Calculated properties

rhombohedral ordered Sn₀.₀₆₂₅Ge₀.₉₃₇₅ (R3m, No. 160), neutral germanium-site vacancy (V_Ge) (site 14 of 15), 48-atom cell | DFT-r2SCAN | mean outward shift of the defect site's first shell of neighbours -0.319 Å | largest shift of a host atom 0.433 Å
orthorhombic ordered Hf₂In₀.₅Al₀.₅N (Amm2, No. 38) | DFT-r2SCAN | volume 16.1 Å³ per atom
TiCr₂, (10-10)-cut slab, about 8 Å thick, with Mn for the outermost Cr | DFT-r2SCAN (remark: doubtful) | theoretical band gap 0.00 eV
tetragonal MgMnSn (P4/nmm, No. 129), lead atom occupying a tin lattice site (Pb_Sn), 1 in 8 | DFT-HSE06 | density of states within about 0.4 eV of the Fermi level 0.273 states/eV per atom | spin polarisation near the Fermi level -17.12 % | net spin moment of the cell 33.54 μB | largest spin moment on one atom 4.409 μB
tetragonal YPd₅Al (P4/mmm, No. 123) | DFT-PBEsol | density of states within about 0.4 eV of the Fermi level 0.436 states/eV per atom
tetragonal Y₅SiSe₄(100) slab (I4/m, No. 87), 13.6 Å film | DFT-PBEsol | work function 2.79 eV
cubic Sc₄Ge₃ (I-43d, No. 220) | DFT-HSE06 | energy of formation -0.95 eV per atom
hexagonal Ti₂Cu₃Al (P6₃/mmc, No. 194) | EAM (force field) | shear modulus (Hill average) 32.32 GPa | Young's modulus (Hill average) 88.01 GPa | elastic constant C11 161.2 GPa | elastic constant C12 80.02 GPa | elastic constant C13 74.03 GPa | elastic constant C33 175.9 GPa
cubic Ba₂IrO₆(110) slab (Fm-3m, No. 225), 8.6 Å film | DFT-r2SCAN | density of states within about 0.2 eV of the Fermi level 0.788 states/eV per atom
tetragonal Hf₂Ni₉Al (P4/mmm, No. 123), gold atom occupying a nickel lattice site (Au_Ni) (site 3 of 4), 1 in 36 | DFT-r2SCAN | substitution energy 0.33 eV
CuTiGe (P63mc), (11-20) surface, 6.1 Å film | WC | density of states within about 0.2 eV of the Fermi level 0.795 states/eV per atom
D019 Fe3Ga (P63/mmc) | DFT-PBEsol | lattice constant a 5.093 Å | lattice constant c 4.110 Å
orthorhombic SrMg₂Pt(001) slab (Cmcm, No. 63), 4.1 Å film | r²SCAN+SOC (remark: doubtful: it includes the strain energy of another functional's geometry) | surface energy 0.78 J/m²
orthorhombic silver indium diselenide(010) slab, 12.8 Å film | DFT-PBEsol | electron affinity 4.73 eV
monoclinic Sc₂Al₃SiGe (Cm, No. 8) | SevenNet-0 (machine-learned potential) | volume 17.7 Å³ per atom
orthorhombic Ti₆InBi (Amm2, No. 38), neutral titanium-site vacancy (V_Ti) (site 2 of 4), 32-atom cell | r²SCAN+SOC | density of states within about 0.4 eV of the Fermi level 1.195 states/eV per atom
tetragonal Hf₃Si₂ (P4/mbm, No. 127), niobium atom occupying a hafnium lattice site (Nb_Hf) (6-fold site), 4.17% Nb | DFT-HSE06 | density of states within about 0.4 eV of the Fermi level 0.490 states/eV per atom
VIrCoAl (F-43m) | DFT (LDA) | density of states within about 0.2 eV of the Fermi level 0.653 states/eV per atom | mean Fermi velocity 1.833 10⁵ m/s | spin polarisation near the Fermi level 80.90 % | largest spin moment on one atom 1.214 μB
tetragonal V₂RhPd₂(101) slab (I4/mmm, No. 139), 8.0 Å film | DFT-PBEsol | net moment 0.10 μB per atom
monoclinic CdZn₅S₆ (Cm, No. 8), neutral sulfur-site vacancy (V_S) (site 2 of 6), 24-atom cell, from the pure elements | vdW-DF-C09 (remark: doubtful: it includes the strain energy of another functional's geometry) | defect formation energy 3.44 eV
monoclinic Ir₂Ni₈Zn(100) slab (C2/m, No. 12), 12.2 Å film | DFT-r2SCAN | mean distance to the nearest neighbour 2.459 Å | distance between the film's outermost nuclei 11.51 Å | shortest distance between two atoms 2.416 Å
tetragonal TaRuRhGe (I-4m2, No. 119) | DFT-r2SCAN | volume 14.7 Å³ per atom
tetragonal La₂AuCu₂ (P4/mbm, No. 127), neutral gold-site vacancy (V_Au), 30-atom cell | DFT-r2SCAN | mean outward shift of the defect site's first shell of neighbours 0.158 Å | largest shift of a host atom 0.171 Å
reidite (ZrSiO4) (I41/a), Ga substituting for Si, 1 in 10 | r²SCAN+D3(BJ) | net spin moment of the cell 1 μB | largest spin moment on one atom 0.072 μB